DFT results

*SiHCl₂ → *SiHCl + *Cl on C54-TiSi₂(111) (Si-terminated) / rev-vdW-DF2 (remark: this method missed its lab check) / activation barrier from the adsorbed reactant 0.17 eV
the reaction SiCl2N(CH3)2* → N(CH3)2* + SiCl2* on Si-terminated ZrSi2(021) (axes c < a < b) / RPBE//rev-vdW-DF2 / activation barrier from the adsorbed reactant 0.71 eV
reaction Rh(acac)(cod)* → Rh(cod)* + acac* on Rh(111) precovered with 5.1 H per nm², 1.57 nm² cell, acac: acetylacetonate, cod: 1,5-cyclooctadiene / r2SCAN+rVV10//rev-vdW-DF2 (remark: the same calculation in rev-vdW-DF2 missed its lab check on clean surfaces' barriers; DFT didn't follow the whole path; an earlier saddle may be higher; the slab's lower magnetic state isn't used) / activation barrier from the adsorbed reactant 0.43 eV / energy of the transition state relative to the gas-phase reactant -2.87 eV
SiHI(a) → SiI(a) + H(a) on the Si-terminated (111) face of NiSi₂ / r2SCAN+rVV10//rev-vdW-DF2 (remark: the same calculation in rev-vdW-DF2 missed its lab check) / activation barrier from the adsorbed reactant 0.33 eV
fluorine abstraction from adsorbed Al(CH₃CH(CH₂)CH₃)3F by the aluminum/rhodium-terminated (110) face of RhAl to leave Al(CH₃CH(CH₂)CH₃)3 and F on the surface / optB88-vdW//rev-vdW-DF2 (remark: the same calculation in rev-vdW-DF2 missed its lab check) / activation barrier from the adsorbed reactant 1.19 eV
bond-breaking step that turns adsorbed AlH(CH₂CHCH₂) into adsorbed Al(CH₂CHCH₂) plus hydrogen adatom on Al/Ni-terminated NiAl(110) / rev-vdW-DF2 (remark: this method missed its lab check) / activation barrier from the adsorbed reactant 0.10 eV
isomerization of cyclic CCCHCHCH(ads) to CCHCHCHC(ads) over Al/Sc-terminated Al₃Sc (111) / optB88-vdW//rev-vdW-DF2 (remark: the same calculation in rev-vdW-DF2 missed its lab check) / activation barrier from the adsorbed reactant 1.13 eV
reaction Al(C2H5)* → Al* + C2H5* on Al-terminated Al3Ti(110) / optB88-vdW//rev-vdW-DF2 (remark: the same calculation in rev-vdW-DF2 missed its lab check) / activation barrier from the adsorbed reactant 1.06 eV
AlH(CH₃)Cl* → Al(CH₃)Cl* + H* step on the Al-terminated γ-TiAl(110) slab / optB88-vdW//rev-vdW-DF2 (remark: the same calculation in rev-vdW-DF2 missed its lab check) / activation barrier from the adsorbed reactant 0.08 eV / energy of the transition state relative to the gas-phase reactant -1.69 eV
surface reaction BHOC(CH₃)(CHC(CH₃)(O))_ads → acac_ads + BH_ads on Cu(111), acac: acetylacetonate / r2SCAN+rVV10//rev-vdW-DF2 (remark: the same calculation in rev-vdW-DF2 missed its lab check) / activation barrier from the adsorbed reactant 1.04 eV
the reaction Hf(NH)* → HfN* + H* on Hf/N-terminated HfN(100) / optB88-vdW//rev-vdW-DF2 (remark: the same calculation in rev-vdW-DF2 missed its lab check; the program warned about an electronic state; the barrier may be too low, as DFT didn't follow the whole path) / activation barrier from the adsorbed reactant 0.95 eV
dissociation of adsorbed SiIN(CH₃)₂ into adsorbed N(CH₃)₂ and SiI on the Si-terminated TaSi₂(10-12) surface / r2SCAN+rVV10//rev-vdW-DF2 (remark: the same calculation in rev-vdW-DF2 missed its lab check) / activation barrier from the adsorbed reactant 0.45 eV
the reaction Ta(CH3O)3* → Ta(CH3O)2* + CH3O* on Al-terminated Al3Ta(110) / RPBE//rev-vdW-DF2 / activation barrier from the adsorbed reactant 0.64 eV
the reaction CH2CO* → CH2* + CO* on Ni(111) / optB88-vdW//rev-vdW-DF2 (remark: the same calculation in rev-vdW-DF2 missed its lab check) / activation barrier from the adsorbed reactant 0.35 eV / energy of the transition state relative to the gas-phase reactant -0.98 eV
ring-opening reaction of cyclo[CCCH₂CH₂CH(O)CH]* to adsorbed CCH₂CH₂CH(O)CHC over Ru(0001) / optB88-vdW//rev-vdW-DF2 (remark: the same calculation in rev-vdW-DF2 missed its lab check) / activation barrier from the adsorbed reactant 0.36 eV
MoSi₂(10-11) surface reaction C₂H₆* → C₂H₅* + H* (hexagonal crystal structure, Si-terminated slab) / optB88-vdW//rev-vdW-DF2 (remark: the same calculation in rev-vdW-DF2 missed its lab check) / activation barrier from the adsorbed reactant 1.49 eV / energy of the transition state relative to the gas-phase reactant 1.18 eV
dissociation of adsorbed CCHCHC into adsorbed CCHCC and H on Mo(110) / RPBE//rev-vdW-DF2 / activation barrier from the adsorbed reactant 1.05 eV
the reaction WOI2* → WI2* + O* on Si-terminated tetragonal WSi2(112) / rev-vdW-DF2 (remark: this method missed its lab check; the surface itself rearranges; the saddle has no imaginary mode on a rigid slab; the barrier may be too low, as DFT didn't follow the whole path) / activation barrier from the adsorbed reactant 0.56 eV
reaction Mo(N(CH3)2)2(NH2)* → Mo(N(CH3)2)(NH2)* + N(CH3)2* on Mo/N-terminated β-Mo2N(001) / optB88-vdW//rev-vdW-DF2 (remark: the same calculation in rev-vdW-DF2 missed its lab check) / activation barrier from the adsorbed reactant 0.61 eV
bond-breaking step that turns adsorbed CH₂CH into adsorbed CH₂C plus hydrogen adatom on Co/Si-terminated CoSi(100) / rev-vdW-DF2 (remark: this method missed its lab check) / activation barrier from the adsorbed reactant 1.19 eV
reaction Al(CH3CH(CH2)CH3)(hfac)* → Al(hfac)* + CH3CH(CH2)CH3* on Al-terminated θ-CuAl2(001), hfac: hexafluoroacetylacetonate / RPBE//rev-vdW-DF2 / activation barrier from the adsorbed reactant 1.06 eV
dissociation of adsorbed SiBr₂(CH₃)₂ into adsorbed SiBr(CH₃)₂ and Br on W(110) / r2SCAN+rVV10//rev-vdW-DF2 (remark: the same calculation in rev-vdW-DF2 missed its lab check; the barrier may be too low, as DFT didn't follow the whole path) / activation barrier from the adsorbed reactant 0.29 eV / energy of the transition state relative to the gas-phase reactant -0.76 eV
SiFI₂(a) → SiI₂(a) + F(a) on the Si-terminated (111) face of CoSi₂ / optB88-vdW//rev-vdW-DF2 (remark: the same calculation in rev-vdW-DF2 missed its lab check) / activation barrier from the adsorbed reactant 0.50 eV
bond-breaking step that turns adsorbed SiCl₂I₂ into adsorbed SiCl₂I plus iodine adatom on Ni/Si-terminated NiSi(111) / RPBE//rev-vdW-DF2 (remark: the reactant is unbound in this method, so this means little) / activation barrier from the adsorbed reactant 0.23 eV
chlorine abstraction from adsorbed Al(N(CH₃)₂)2Cl by the aluminum/iridium-terminated (110) face of IrAl to leave Al(N(CH₃)₂)2 and Cl on the surface / optB88-vdW//rev-vdW-DF2 (remark: the same calculation in rev-vdW-DF2 missed its lab check) / activation barrier from the adsorbed reactant 0.75 eV / energy of the transition state relative to the gas-phase reactant -2.39 eV
dissociation of adsorbed SiF₂CH₃ into adsorbed CH₃ and SiF₂ on the Si-terminated Mo₅Si₃(110) surface / optB88-vdW//rev-vdW-DF2 (remark: the same calculation in rev-vdW-DF2 missed its lab check) / activation barrier from the adsorbed reactant 1.19 eV
the reaction HCO* → CO* + H* on N/Ti-terminated TiN(100) / r2SCAN+rVV10//rev-vdW-DF2 (remark: the same calculation in rev-vdW-DF2 missed its lab check) / activation barrier from the adsorbed reactant 0.56 eV
the reaction CH3C(C)(CH2)NH2* → CH3C(CH2)NH2* + C* on Co(0001) / r2SCAN+rVV10//rev-vdW-DF2 (remark: the same calculation in rev-vdW-DF2 missed its lab check) / activation barrier from the adsorbed reactant 0.75 eV
ring-opening reaction of cyclo[C(CH₃)(O)CHCHCHCH]* to adsorbed CH₃C(O)CHCHCHCH over Ir(211) / optB88-vdW//rev-vdW-DF2 (remark: the same calculation in rev-vdW-DF2 missed its lab check) / activation barrier from the adsorbed reactant 1.06 eV
bond-breaking step that turns adsorbed CH₃NCCH into adsorbed CH₂NCCH plus hydrogen adatom on Al/Co-terminated CoAl(110) / RPBE//rev-vdW-DF2 / activation barrier from the adsorbed reactant 0.69 eV